According to r²SCAN, GaAl4As4Sb (Imm2) has a hole mass (harmonic mean over directions) of 0.242 m_e.